At the PBEsol on HSE06 geometries level, a pair made of beryllium incorporated on the silicon sublattice and boron incorporated on the silicon sublattice in 4H-carborundum [P6<sub>3</sub>mc, no. 186] (4H polytype, charge 0, spin 1/2, on the hexagonal site of Si and the hexagonal site of Si, about C1 symmetry, nucleus: Si with 4 C at 1.87 to 1.90 Å, 1.87 Å from the atom with the most spin) (remark: the cell is far too small for this state) shows a Voronoi spin population of the atom of 0.002 electrons. At the r2SCAN on HSE06 geometries level, Zr on Hf's site next to interstitial Cu in monoclinic HfO2 [P21/c] (charge 0, spin 1/2, about C1 symmetry, nucleus: Hf with 7 O at 2.04 to 2.25 Å, 3.41 Å from the atom with the most spin) (remark: this charge is never the stable one) shows a Voronoi spin population of the atom of 0.012 electrons.